First-principles data

V_O near the SiO2/GaN(1-100) interface, 0.7 Å into the amorphous SiO2 from interface 1, total charge 0, reaction: the O vacancy + H2 → 2 H on its cations
functional: r2SCAN
remark: one path at one site in one model; an end point may not be fully relaxed; more than one step, with one saddle converged; the path dips below its end; the end differs between HSE06 and r2SCAN; only H's modes are counted; not checked against measurements
vibrational zero-point term in the forward activation barrier for ¹H: -0.004 eV
change in forward barrier height due to zero-point energy, deuterated: -0.003 eV
zero-point correction to the reverse barrier with hydrogen: -0.072 eV
zero-point contribution to the barrier of the back reaction with deuterium: -0.051 eV
zero-point vibrational energy (ZPVE) correction to the energy of reaction, with H: 0.068 eV
ZPE correction to ΔE_rxn with D in place of H: 0.048 eV